DFT results

* Si3As4 (space group P-43m, #215): DFT (r2SCAN) longitudinal piezoelectric e constant maximised over direction 0.27 C m⁻², maximum longitudinal piezoelectric strain coefficient 2.3 pC/N, largest shear piezoelectric strain coefficient 4.1 pC/N, magnitude of the hydrostatic piezoelectric strain constant 0.0 pC/N, maximum longitudinal piezoelectric voltage coefficient 18.2 mV m/N, maximum piezoelectric coupling k² for the thickness mode 0.4 %
* Li2GeF6 (space group P321, #150): DFT (r2SCAN) longitudinal piezoelectric e constant maximised over direction 0.06 C m⁻², maximum longitudinal piezoelectric strain coefficient 1.0 pC/N, largest shear piezoelectric strain coefficient 4.2 pC/N, magnitude of the hydrostatic piezoelectric strain constant 0.0 pC/N, maximum longitudinal piezoelectric voltage coefficient 17.0 mV m/N, maximum piezoelectric coupling k² for the thickness mode 0.1 %
* Na3MoO3F3 (space group R3, #146): DFT (r2SCAN) longitudinal piezoelectric e constant maximised over direction 0.48 C m⁻², maximum longitudinal piezoelectric strain coefficient 8.3 pC/N, largest shear piezoelectric strain coefficient 8.2 pC/N, magnitude of the hydrostatic piezoelectric strain constant 5.0 pC/N, maximum longitudinal piezoelectric voltage coefficient 146 mV m/N, maximum piezoelectric coupling k² for the thickness mode 5.9 %
* Mn2TiSnO6 (space group R3, #146): r2SCAN+U and HSE06 longitudinal piezoelectric e constant maximised over direction 1.55 C m⁻², maximum longitudinal piezoelectric strain coefficient 7.2 pC/N, largest shear piezoelectric strain coefficient 9.2 pC/N, magnitude of the hydrostatic piezoelectric strain constant 5.0 pC/N, maximum longitudinal piezoelectric voltage coefficient 29.6 mV m/N, maximum piezoelectric coupling k² for the thickness mode 3.9 %
* Sr2Al2GeO7 (space group P21): DFT (r2SCAN) longitudinal piezoelectric e constant maximised over direction 0.23 C m⁻², maximum longitudinal piezoelectric strain coefficient 2.5 pC/N, largest shear piezoelectric strain coefficient 7.1 pC/N, magnitude of the hydrostatic piezoelectric strain constant 0.5 pC/N, maximum longitudinal piezoelectric voltage coefficient 35.2 mV m/N, maximum piezoelectric coupling k² for the thickness mode 0.4 %
* Ru2AsP3 (space group Pm, #6): DFT (r2SCAN) longitudinal piezoelectric e constant maximised over direction 0.11 C m⁻², maximum longitudinal piezoelectric strain coefficient 0.4 pC/N, largest shear piezoelectric strain coefficient 0.8 pC/N, magnitude of the hydrostatic piezoelectric strain constant 0.4 pC/N, maximum longitudinal piezoelectric voltage coefficient 1.4 mV m/N, maximum piezoelectric coupling k² for the thickness mode 0.0 %
* HgZn3S4 (space group P-43m): DFT (r2SCAN) longitudinal piezoelectric e constant maximised over direction 0.34 C m⁻², maximum longitudinal piezoelectric strain coefficient 4.4 pC/N, largest shear piezoelectric strain coefficient 7.7 pC/N, magnitude of the hydrostatic piezoelectric strain constant 0.0 pC/N, maximum longitudinal piezoelectric voltage coefficient 45.6 mV m/N, maximum piezoelectric coupling k² for the thickness mode 1.0 %
* Mg2RuO4 (space group P4122, #91): r2SCAN and PBEsol+U longitudinal piezoelectric e constant maximised over direction 0.00 C m⁻², maximum longitudinal piezoelectric strain coefficient 0.0 pC/N, largest shear piezoelectric strain coefficient 0.3 pC/N, magnitude of the hydrostatic piezoelectric strain constant 0.0 pC/N, maximum longitudinal piezoelectric voltage coefficient 0.0 mV m/N, maximum piezoelectric coupling k² for the thickness mode 0.0 %